Computed values

According to r2SCAN, Mn2CoGe (space group I-4m2) has a formation energy of -0.15 eV per atom.